First-principles data

β-Si3N4 (0001) surface (P6_3/m), 5.8 Å film by GGA-PBE → ionization potential 6.19 eV
GaBi2SbS6, atomically thin sheet by HSEsol (remark: doubtful) → ionization potential 6.33 eV
magnesium zinc oxide MgZnO2 (P3m1), (11-20) slab, 6.5 Å film by DFT-LDA → ionization potential 6.21 eV
indium gallium phosphide In3GaP4 (Cm), (0 1 0) slab, 8.1 Å film by r²SCAN → ionization potential 5.62 eV
RbLuSe2 (R-3m), (11-20) surface, 8.3 Å film by PBE+D3(BJ) (remark: doubtful: the cell isn't fully relaxed) → ionization potential 4.36 eV
Mg2ZnO3 (P-3m1), (10-10) surface, 10.4 Å film by HSE → ionization potential 4.90 eV
sodium lanthanum oxide NaLaO2 (R-3m), (11-20) slab, 7.2 Å film by HSE06@PBE → ionization potential 4.84 eV
tetragonal SnF2 (0 0 1) surface, 6.1 Å film by DFT-LDA → ionization potential 6.01 eV
Sb4S3SeTe2 (Pm), atomically thin sheet, 3 layers by PBE+D3(BJ) (remark: doubtful) → ionization potential 4.66 eV
BiSb (P21/m), (010) surface, 11.2 Å film by GGA-PBE → ionization potential 4.46 eV
GeSiO4 (P2/c), (001) surface, 9.3 Å film by HSE06@PBE → ionization potential 8.71 eV
SnGeSi4 (0 1 0) surface (Imm2), 12.0 Å film, hydrogen-capped by DFT-LDA → ionization potential 4.14 eV
tungsten molybdenum oxide WMo3O12 (Amm2), atomically thin sheet, 1 layer by rev-vdW-DF2 (remark: doubtful) → ionization potential 8.26 eV
aluminum nitride AlN, (11-20) slab, 4.7 Å film by HSE06@PBE → ionization potential 6.26 eV [expt.: AlN (P63mc): ionisation energy = 9.5 eV (air-exposed epitaxial film, unchanged after sputter and anneal, synchrotron ARUPS)]
hafnium zirconium selenide HfZrSe4 (P2_1/m), atomically thin sheet, 2 layers by PBE+D3(BJ) → ionization potential 5.45 eV
magnesium zinc selenide MgZnSe2 (P6_3mc), (10-10) slab, 3.6 Å film by HSE → ionization potential 6.64 eV